Simulation summary

| crystal | case | functional | remark | result |
|---|---|---|---|---|
| anatase TiO2 (I41/amd) with W/(W+Ti) = 3.12% (9.1×10²⁰ cm⁻³) | periodic charge-neutral doping, pristine r2SCAN lattice constants, SOC not included | r2SCAN meta-GGA | the same calculation in HSE06 missed its lab check | computed ΔEg (undoped host, same electron density, jellium background) 0.085 eV; optical mass of the pristine host at the same free-electron density with compensating jellium 1.11 m_0; unscreened plasma frequency of the undoped host with the same number of electrons in a jellium background 1.51 eV |
| GaAlAs2 in the P-4m2 structure with 1.56% substitution of As by C (3.4×10²⁰ cm⁻³) | periodically doped ordered alloy, neutral impurities, r2SCAN cell parameters from before doping, excluding SOC | LAK on r2SCAN geometries | the same calculation in HSE06 missed its lab check | computed band gap change of the undoped host at the same hole concentration in a jellium background 0.004 eV; blue shift of the absorption edge of the undoped host at the same hole concentration in jellium 0.156 eV; optical effective mass m*_opt of the dopant-free host with as many holes and a uniform neutralizing background 0.484 m_0; unscreened plasma energy of the pristine host with as many holes and a uniform compensating background charge 0.988 eV |
| Si3Ge in the P-4m2 structure with 0.521% substitution of Si by Te (1.9×10²⁰ cm⁻³) | chemically ordered alloy, supercell of neutral dopants, mm2 dopant site with 2 Si and 2 Ge nearest neighbors, lattice constants from undoped r2SCAN, SOC not included | LAK on r2SCAN geometries | the same calculation in HSE06 missed its lab check; another form is close in energy, and other methods may prefer it | computed ΔEg (undoped host, same electron density, jellium background) 0.002 eV |
| BP (F-43m) with Ge on 1.56% of the P sites (6.7×10²⁰ cm⁻³) | periodic array of neutral dopants, at the undoped r2SCAN lattice, no spin-orbit coupling | HSE06 on r2SCAN geometries | this method missed its lab check | computed band gap change of the undoped host at the same hole concentration in a jellium background -0.015 eV; optical effective mass m*_opt of the dopant-free host with as many holes and a uniform neutralizing background 0.394 m_0; unscreened plasma energy of the pristine host with as many holes and a uniform compensating background charge 1.53 eV |
| ZnSe (F-43m) with Br replacing 1.56% of the Se atoms (3.4×10²⁰ cm⁻³) | periodic charge-neutral doping, pristine r2SCAN lattice constants, SOC not included | r2SCAN meta-GGA | the same calculation in HSE06 missed its lab check | computed ΔEg (undoped host, same electron density, jellium background) -0.008 eV; increase in the absorption threshold energy on adding the same number of electrons to the undoped host in jellium 0.947 eV; optical mass of the pristine host at the same free-electron density with compensating jellium 0.300 m_0; unscreened plasma frequency of the undoped host with the same number of electrons in a jellium background 1.26 eV |
| H_O-doped MgZnO2 (Pmc21) at 3.12% site fraction, 1.3×10²¹ H/cm³ | ordered alloy, periodic array of neutral dopants, site beside 2 Mg and 2 Zn, at the undoped r2SCAN lattice, site symmetry m, no spin-orbit coupling | TASK on r2SCAN geometries | the same calculation in HSE06 missed its lab check; another form is close in energy, and other methods may prefer it | computed ΔEg (undoped host, same electron density, jellium background) -0.095 eV; increase in the absorption threshold energy on adding the same number of electrons to the undoped host in jellium 0.948 eV; optical mass of the pristine host at the same free-electron density with compensating jellium 0.512 m_0; unscreened plasma frequency of the undoped host with the same number of electrons in a jellium background 1.89 eV |
| vanadium-doped 2H-MoS2 (P63/mmc) at a doping level of 5.8×10²⁰ atoms/cm³ (3.12% Mo-site substitution) | layered bulk, neutral dopants in a periodic supercell, undoped r2SCAN+rVV10 lattice parameters, without SOC | LAK on r2SCAN+rVV10 geometries | the same calculation in HSE06 missed its lab check | computed band gap change of the undoped host at the same hole concentration in a jellium background 0.003 eV; optical effective mass m*_opt of the dopant-free host with as many holes and a uniform neutralizing background 0.838 m_0; unscreened plasma energy of the pristine host with as many holes and a uniform compensating background charge 0.974 eV |
| CdTe (F-43m) with Cu replacing 6.25% of the Cd atoms (9.0×10²⁰ cm⁻³) | regular array of uncharged dopant atoms, r2SCAN+rVV10-optimized cell of the undoped host, spin-orbit effects omitted | HSE06 on r2SCAN geometries | this method missed its lab check | computed band gap change of the undoped host at the same hole concentration in a jellium background 0.003 eV; blue shift of the absorption edge of the undoped host at the same hole concentration in jellium 0.398 eV; optical effective mass m*_opt of the dopant-free host with as many holes and a uniform neutralizing background 0.616 m_0; unscreened plasma energy of the pristine host with as many holes and a uniform compensating background charge 1.42 eV |
| InAs (F-43m) with Ca on 1.56% of the In sites (2.8×10²⁰ cm⁻³) | periodic array of neutral dopants, at the undoped r2SCAN+rVV10 lattice, no spin-orbit coupling | LAK on r2SCAN geometries | the same calculation in HSE06 missed its lab check | computed band gap change of the undoped host at the same hole concentration in a jellium background 0.002 eV; blue shift of the absorption edge of the undoped host at the same hole concentration in jellium 0.242 eV; optical effective mass m*_opt of the dopant-free host with as many holes and a uniform neutralizing background 0.484 m_0; unscreened plasma energy of the pristine host with as many holes and a uniform compensating background charge 0.890 eV |
| ZnO (P63mc) with Ce on 2.08% of the Zn sites (8.8×10²⁰ cm⁻³) | periodic array of neutral dopants, at the undoped r2SCAN lattice, site symmetry m, no spin-orbit coupling | LAK on r2SCAN geometries | the same calculation in HSE06 missed its lab check; another form is close in energy, and other methods may prefer it; the relaxation didn't fully converge | computed ΔEg (undoped host, same electron density, jellium background) -0.006 eV; increase in the absorption threshold energy on adding the same number of electrons to the undoped host in jellium 1.136 eV; optical mass of the pristine host at the same free-electron density with compensating jellium 0.438 m_0; unscreened plasma frequency of the undoped host with the same number of electrons in a jellium background 1.67 eV |
| BAs (F-43m) at 6.25% C occupancy of the As site (2.3×10²¹ C atoms per cm³) | periodic charge-neutral doping, pristine r2SCAN lattice constants, SOC not included | r2SCAN meta-GGA | the same calculation in HSE06 missed its lab check | computed band gap change of the undoped host at the same hole concentration in a jellium background 0.038 eV; optical effective mass m*_opt of the dopant-free host with as many holes and a uniform neutralizing background 0.381 m_0; unscreened plasma energy of the pristine host with as many holes and a uniform compensating background charge 2.87 eV |
| P-substituted γ-InSe (R3m, 6.25% P on the Se site, 1.1×10²¹ cm⁻³) | layered bulk, q = 0 dopants in a periodic supercell, site adjacent to 3 In on the −z side of its layer, cell fixed at the host r2SCAN+rVV10 lattice, dopant site 3m, spin-orbit coupling not included | HSE06 on r2SCAN+rVV10 geometries | this method missed its lab check; another form is close in energy, and other methods may prefer it | computed band gap change of the undoped host at the same hole concentration in a jellium background -0.054 eV; blue shift of the absorption edge of the undoped host at the same hole concentration in jellium 0.900 eV; optical effective mass m*_opt of the dopant-free host with as many holes and a uniform neutralizing background 0.616 m_0; unscreened plasma energy of the pristine host with as many holes and a uniform compensating background charge 1.54 eV |